Computed values

DD-RSH-CAM gives KCaScF6 in No. 174 a calculated band-gap energy of 12.92 eV.

Experimentally, Au (Fm-3m) has a plasma energy of 9 eV, a plasma energy of 9.1 eV (Drude plasma energy) and a plasma energy of 8.6 eV (Drude model). r2SCAN meta-GGA predicts that Au in No. 166 has a density of electronic states g(E) within roughly 0.2 eV on either side of the Fermi level of 0.286 states/eV per atom, an orientationally averaged unscreened plasma frequency of 8.982 eV, a Drude ħω_p (ab-plane component) of 9.017 eV, an intraband plasma energy for polarisation parallel to the c axis of 8.911 eV, an orientationally averaged ρλ figure of merit of 8.536 10⁻¹⁶ Ω m² and a basal-plane ρλ of 8.314 10⁻¹⁶ Ω m².

SevenNet-0 (machine-learned potential) gives LiSrCuF6 in No. 149 ([1-100] axis strained uniaxially by +1.5%) a mean atomic volume of 13.7 A^3/atom.

vdW-DF3-opt1 gives Mg4Cd2TeSe5 in No. 1 ([001] axis strained uniaxially by +2%) a mean atomic volume of 28.1 A^3/atom.

PET-OMat-S (machine-learned potential) gives MnRuPtAl in No. 216 a softest optical mode frequency at q = 0 (negative if unstable) of 161.4 1/cm.

DFT (PBEsol) gives Al2AsSb in R3m (-0.5% uniaxial strain along [11-20]) (remark: without LO-TO splitting) an ω_max(Γ) of 356 1/cm.

DFT-LDA predicts that Ta2MoLi in No. 123 (fixed Ta2MoZn cell) has a density of electronic states g(E) within roughly 0.2 eV on either side of the Fermi level of 0.793 states/eV per atom and an average Fermi velocity of 3.816 10⁵ m/s.

HSE06 hybrid DFT gives OsInO4 in P21/c (remark: doubtful) a mean atomic volume of 11.7 A^3/atom.

PBEsol+SOC gives ordered Sn0.25Si0.25Ge0.5 in No. 156 (external pressure of 1.5 GPa) a density of electronic states g(E) within roughly 0.2 eV on either side of the Fermi level of 0.110 states/eV per atom.

PBEsol+U predicts that Li2CrOBr5 in Cm has a magnetic moment of 0.11 Bohr magnetons per atom.

DFT (PBEsol) gives K2Li2SnSe4 in No. 12 a calculated min. direct gap of 0.330 eV.

DFT (PBEsol) gives TiMoN2 in P-6 a calculated band-gap energy of 0.00 eV.

PET-OMAD-S (machine-learned potential) gives ordered InAs0.4Sb0.6 in No. 160 a heat of formation of -0.10 eV per atom.

mBJ predicts that ZnIn2Se4 in No. 111 has an orientationally averaged effective hole mass (harmonic average) of 0.469 m_0.

HSE06 hybrid DFT gives Co4Ga3Ge in No. 123 ([110] axis strained uniaxially by -0.5%) (remark: doubtful) an E(ε) − E(0) of 0.203 meV per atom and a σ_uniaxial (tensile > 0) of -1.036 GPa.

HSE06 hybrid DFT predicts that ordered Ti2Si0.5Sn0.5 in No. 12 has a heat of formation of -0.41 eV per atom.

PET-OMat-S (machine-learned potential) predicts that Hg4Mg3Se2Te5 in No. 160 has a softest optical mode frequency at q = 0 (negative if unstable) of 12.08 1/cm.

r2SCAN meta-GGA gives SrScInSnO6 in No. 146 a softest optical mode frequency at q = 0 (negative if unstable) of 121.5 1/cm, a mean high-frequency relative permittivity of 4.046, a directionally averaged long-wavelength refractive index of 2.011 and a birefringence Δn (ne − no) of -0.067.

PBEsol+D3 gives ZnIn2SnO6 in R3 (-2.4% uniaxial strain along [0001]) an E(ε) − E(0) of 3.341 meV per atom and a σ_uniaxial (tensile > 0) of -3.674 GPa.

PET-OMat-S (machine-learned potential) predicts that ordered W0.5Mo0.5Ge2 in No. 12 has a softest optical mode frequency at q = 0 (negative if unstable) of 118.2 1/cm.

DFT (PBEsol) predicts that RhCu2Al in No. 123 has a softest optical mode frequency at q = 0 (negative if unstable) of 166.2 1/cm, a phonon contribution to the basal-plane electrical resistivity at 300 K of 7.631 μΩ-cm, a phonon contribution to the c-axis resistivity at 300 K of 20.70 μΩ-cm, an electron-phonon coupling constant λ of 0.254 and an average distance an electron travels between collisions at 300 K of 15.90 nm.

DFT (PBEsol) gives AlGa2NAs2 in No. 44 (uniaxial ε_[100] = +2.25%, ε⊥ = 0) (remark: without LO-TO splitting) an ω_max(Γ) of 436 1/cm.

r2SCAN meta-GGA gives K2CaZrS4 in No. 10 a mean atomic volume of 24.8 A^3/atom.

r2SCAN meta-GGA gives Zr2NbSi2 in P4/mbm a heat of formation of -0.92 eV per atom.